First-principles data

* Hf₅Si₃ (P3̄1m), La(Hf) defect (15-fold site), 1 out of 30: rev-vdW-DF2 average DOS within approximately ±0.4 eV of the Fermi level 0.485 states/eV per atom
* Ni₉Ti₂Zn (P4/mmm), neutral Ni(Zn) defect, calculated in a cell of 48 atoms: r2SCAN meta-GGA average DOS within approximately ±0.4 eV of the Fermi level 0.632 states/eV per atom, spin polarisation near the Fermi level -42.60 %, total spin magnetic moment of the cell 6.676 μB, maximum spin magnetic moment on a single atom 0.961 μB
* Pt12HfIn7 (P3m1), middle pair: r2SCAN meta-GGA average DOS within approximately ±0.4 eV of the Fermi level 0.231 states/eV per atom
* HfSiTa (P4/mbm): GGA-PBEsol average DOS within approximately ±0.4 eV of the Fermi level 0.507 states/eV per atom, Hill shear modulus 124.7 GPa, E_Hill 304.8 GPa, C11 324.1 GPa, C12 124.8 GPa, C13 109.3 GPa
* Al₆CoRh₃Ru₂ (I4/mmm), neutral Ru(Rh) defect (site 2 of 2), calculated in a cell of 24 atoms: DFT-LDA average DOS within approximately ±0.4 eV of the Fermi level 0.392 states/eV per atom
* SrCu3Si2 (P63/mmc): GGA-PBEsol average DOS within approximately ±0.4 eV of the Fermi level 0.360 states/eV per atom, Hill shear modulus 40.07 GPa, E_Hill 104.7 GPa, C11 166.1 GPa, C12 107.9 GPa, C13 39.99 GPa
* RuN2 (Pnnm), B substituting for N, 1 in 16: DFT-LDA average DOS within approximately ±0.4 eV of the Fermi level 0.462 states/eV per atom
* Au₃BiInSn (R3), neutral In(Bi) defect, calculated in a cell of 24 atoms: MS0 average DOS within approximately ±0.4 eV of the Fermi level 0.413 states/eV per atom
* Sr2AuZn3 (Fmmm), neutral Zn vacancy (site 2 of 2), 36-atom cell: HSE06 hybrid DFT average DOS within approximately ±0.4 eV of the Fermi level 0.528 states/eV per atom
* TiPt4Se5Te5 (P3m1), neutral Te vacancy (site 3 of 5), 45-atom cell: vdW-DF-C09 average DOS within approximately ±0.4 eV of the Fermi level 0.429 states/eV per atom, maximum spin magnetic moment on a single atom 0.011 μB
* Ni₃Si₃Y (I4/mmm): r²SCAN-L average DOS within approximately ±0.4 eV of the Fermi level 0.374 states/eV per atom
* spinel MgV2O4 (Fd-3m), Ru substituting for Mg, 1 in 4: MS-PBEl (remark: not the ground state) average DOS within approximately ±0.4 eV of the Fermi level 0.450 states/eV per atom, spin polarisation near the Fermi level 99.51 %, total spin magnetic moment of the cell 18 μB, maximum spin magnetic moment on a single atom 1.892 μB
* B₄Ta₃ (Immm), In(Ta) defect (7-fold site), 1 out of 15: HSE06 hybrid DFT average DOS within approximately ±0.4 eV of the Fermi level 0.208 states/eV per atom
* As₈AuCa₄Mg₂Pd₅ (P4̄2m), pair in the far arrangement: TM average DOS within approximately ±0.4 eV of the Fermi level 0.351 states/eV per atom
* Zr4V3N7 (R3m), S substituting for N (site 7 of 7), 4.76% S: GGA-PBEsol (remark: doubtful: a reported test of magnetic order or of stability may not show what is said of it) average DOS within approximately ±0.4 eV of the Fermi level 0.523 states/eV per atom
* Mn₂Ti₃ (P4/mmm), Ni(Mn) defect (site 1 of 2), 1 out of 16: BEEF-vdW average DOS within approximately ±0.4 eV of the Fermi level 1.180 states/eV per atom, spin polarisation near the Fermi level -17.97 %, total spin magnetic moment of the cell 4.223 μB, maximum spin magnetic moment on a single atom 0.800 μB